hexagonal LaCl3 (P6_3/m), neutral V_Cl, 24-atom cell, La-rich by r²SCAN → energy of formation 0.48 eV
Tl2O3 (R-3c), neutral V_Tl, 30-atom cell by GGA-PBEsol (remark: doubtful: the moment doesn't fit the electron count, so bands are partly filled on this k-mesh) → calculated highest occupied to lowest unoccupied eigenvalue gap 0.000 eV
GaAlNP (R3m) by PET-MAD-S 1.6 (machine-learned potential) → minimum optical phonon frequency ω_min at the Γ point (imaginary modes negative) 98.80 1/cm
Ti2HfCN2 (P-3m1), W_Ti, 1 in 8 by SCAN → DOS near EF (about ±0.4 eV) 0.297 states/eV per atom
HfZrTi2Si4 (Pm) by GGA-PBE → ΔEf -0.80 eV atom⁻¹
CuAl7 (R-3m) by EAM (force field) → atomic volume 16.1 Å^3/atom
NbW2Si6 (C2/m) by GGA-PBE → cell parameter a 12.16 Å, b 4.587 Å, lattice parameter c 4.602 Å, ρ 8.293 g/cc, mean nearest-neighbour distance 2.643 Å, cell angle beta (conventional cell) 101.1 deg
stannite Cu2ZnGeS4, neutral V_Zn, 32-atom cell, from the pure elements by GGA-PBEsol → energy of formation 2.08 eV
In3Al2P5 (R3m) by PET-OMAD-S (machine-learned potential) → atomic volume 23.3 Å^3/atom
ZnSiO3 (R32), neutral V_O (4-fold site), 40-atom cell, from the pure elements by MACE-MPA-0 (machine-learned potential) → energy of formation 4.57 eV
paralaurionite (HPbOCl), atomically thin sheet, 1 layer by PBE0@PBE → calculated Eg^dir 5.110 eV
PdNi (R-3m), (11-20) surface, 4.0 Å film by GGA-PBEsol → work function Φ 4.76 eV
RuO2 (001) (P4_2/mnm), 7.7 Å film by RPBE (remark: doubtful: it includes the strain energy of another functional's geometry) → surface energy σ 1.45 J/m²
HfTiGeSi3 (C2), Sb_Ge, 25% Sb by r²SCAN → DOS near EF (about ±0.4 eV) 0.294 states/eV per atom
GeSi2O6 (C2), Al_Si, 25% Al by GGA-PBE → cell parameter a 8.869 Å, b 5.112 Å, lattice parameter c 5.751 Å, average distance from the impurity site to the 4 nearest atoms 1.753 Å, relative change in volume per atom 6.273 %
Sn2STe (010) (Cm), 8.5 Å film by HSE06@PBE → calculated Eg^dir 1.165 eV
BaSrTiVO6 (Pmmm) by revTPSS (remark: doubtful: the smearing may have much effect on the result) → net magnetic moment μ 0.10 μB/atom
LaAlO3 (Imma), Ce substituting for La, 25% Ce by GGA-PBEsol → cell parameter a 5.331 Å, b 7.527 Å, lattice parameter c 5.358 Å, average distance from the impurity site to the 12 nearest atoms 2.668 Å, relative change in volume per atom -0.360 %
ilmenite-type MgSnO3 (R-3), (11-20) surface, 5.3 Å film by revPBE+D3(BJ) (remark: doubtful: it includes the strain energy of another functional's geometry) → surface energy σ 1.76 J/m²
Mg7Zn (P-6m2) by PET-OMAD-S (machine-learned potential) → incompressibility 39 GPa
tetragonal Nb4N3 (100), 10.9 Å film by PET-OMAD-S (machine-learned potential) → surface energy σ 1.44 J/m²
WMoS2Te2 (P-6m2), neutral Mo-on-Te antisite, under -1.6% of biaxial strain in the (0001) plane (on the ordered crystal's own axes), 24-atom cell, from the pure elements by r2SCAN+rVV10 (remark: doubtful) → energy of formation 3.45 eV
anatase HfO2 (I41/amd), (001) surface, 5.2 Å film by MACE-MPA-0 (machine-learned potential) → surface energy σ 1.19 J/m²
PtAu (11-20) (P-6m2), 12.5 Å film by GGA-PBEsol → work function Φ 5.28 eV